Computed values

Crystal & Space group & Case & Theory & Remark & Result \\
\hline
Ag2NiAu & P4/mmm & under 6 GPa pressure & LDA & - & Fermi-surface average of v_F 5.151 10⁵ m/s \\
YPo & P63/mmc & - & GGA-PBEsol & doubtful & Fermi-surface average of v_F 3.990 10⁵ m/s \\
VZrInAl & P4mm & - & LDA & doubtful & Fermi-surface average of v_F 2.845 10⁵ m/s \\
CsCl-type MnPd & - & biaxial ε_∥ = -3%, (111) plane & WC & not the ground state; doubtful & Fermi-surface average of v_F 4.780 10⁵ m/s \\
Pd2CuGa & P4/mmm & biaxial ε_∥ = -1.6%, (001) plane & SCAN & doubtful & Fermi-surface average of v_F 5.926 10⁵ m/s \\
Ti3Sn & Pm-3m & biaxial ε_∥ = +1.6%, (001) plane & HSE12s & - & Fermi-surface average of v_F 2.300 10⁵ m/s; strain energy E_s 3.295 meV per atom; half-trace of the in-plane stress tensor (compression negative) 2.012 GPa \\
Lu2IrCo & P4/mmm & at 2.5 GPa & vdW-DF-cx & - & Fermi-surface average of v_F 4.452 10⁵ m/s; degree of spin polarisation around E_F 27.53 %; largest single-site spin moment (m_max) 0.479 Bohr magnetons \\
HgSnSeTe & Amm2 & - & LDA (VWN) & doubtful & Fermi-surface average of v_F 9.451 10⁵ m/s \\
Sr2PtLi & R3m & - & r2SCAN+SOC & doubtful & Fermi-surface average of v_F 4.255 10⁵ m/s \\
rock-salt LaS & Fm-3m & - & r²SCAN & doubtful & Fermi-surface average of v_F 7.121 10⁵ m/s \\
CuGaSeTe & R3m & - & r²SCAN & doubtful & Fermi-surface average of v_F 3.695 10⁵ m/s \\
Ni2CuGa & P4/mmm & - & LDA & doubtful & Fermi-surface average of v_F 3.898 10⁵ m/s \\
WTa & Cmme & at the lattice parameters of WMo & SCAN & doubtful & Fermi-surface average of v_F 6.533 10⁵ m/s \\
TiMoRu2 & P4/mmm & - & GGA-PBEsol & - & Fermi-surface average of v_F 4.322 10⁵ m/s; Voigt–Reuss–Hill shear modulus 111.2 GPa; Hill Young's modulus E_H 293.1 GPa; second-order elastic constant C11 447.3 GPa; second-order elastic constant C12 147.4 GPa; second-order elastic constant C13 215.5 GPa \\
AuInSn & R3m & - & GGA-PBEsol & doubtful & Fermi-surface average of v_F 10.51 10⁵ m/s \\
Nb2C & P-3m1 & - & HSE06 & doubtful & Fermi-surface average of v_F 3.600 10⁵ m/s \\
Ti & P6/mmm & +1% uniaxial strain along [0001] & GGA-PBEsol & - & Fermi-surface average of v_F 2.332 10⁵ m/s; strain energy E_s 1.280 meV per atom; longitudinal stress in uniaxial tension (+) or compression (−) 2.329 GPa \\
ordered InP0.5Sb0.5 & P-4m2 & under 1.5 GPa pressure & HSE06 & - & Fermi-surface average of v_F 11.27 10⁵ m/s \\
AgSnBi & I4mm & - & N12-SX & doubtful & Fermi-surface average of v_F 11.17 10⁵ m/s \\
CaIn2Bi & P4/mmm & - & WC & doubtful & Fermi-surface average of v_F 7.503 10⁵ m/s \\
Ca2In & I4/mmm & - & r2SCAN+rVV10 & - & Fermi-surface average of v_F 6.026 10⁵ m/s \\
ScCo & Cmcm & on the lattice of YCo & r²SCAN & doubtful & Fermi-surface average of v_F 2.501 10⁵ m/s \\
LaGa2Sb & P4/mmm & - & r²SCAN & doubtful & Fermi-surface average of v_F 6.515 10⁵ m/s \\
ZrZnPbAl & Pmmm & biaxial ε_∥ = -0.8%, (001) plane & optB86b-vdW & doubtful & Fermi-surface average of v_F 5.756 10⁵ m/s \\
Mo2GaC & P-6m2 & - & MS0 & - & Fermi-surface average of v_F 3.848 10⁵ m/s \\
Cu3Au-type PtCu3 & - & uniaxial strain ε = -3% along [110] & HSE06 & doubtful & Fermi-surface average of v_F 8.641 10⁵ m/s \\
AsSe & P63/mmc & under 4.5 GPa pressure & HSE06+D3(BJ) & - & Fermi-surface average of v_F 6.513 10⁵ m/s \\
CsCl-type CoSi & Pm-3m & uniaxial strain ε = -0.8% along [001] & r²SCAN & - & Fermi-surface average of v_F 2.533 10⁵ m/s; degree of spin polarisation around E_F -65.81 %; largest single-site spin moment (m_max) 0.938 Bohr magnetons; strain energy E_s 0.619 meV per atom; longitudinal stress in uniaxial tension (+) or compression (−) -1.941 GPa \\
ordered Ta0.5Nb0.5N & P-3m1 & biaxial ε_∥ = +1.5%, (11-20) plane & optB88-vdW & doubtful & Fermi-surface average of v_F 4.239 10⁵ m/s \\
ordered BaZn0.5Cd0.5 & Imm2 & - & HSE12s+SOC & - & Fermi-surface average of v_F 3.994 10⁵ m/s \\
anti-CdI2-type Ta2C & - & - & LDA & doubtful & Fermi-surface average of v_F 3.998 10⁵ m/s \\
AgBi2 & P-3m1 & at the lattice parameters of HgBi2 & PBEsol+D3 & doubtful & Fermi-surface average of v_F 7.826 10⁵ m/s \\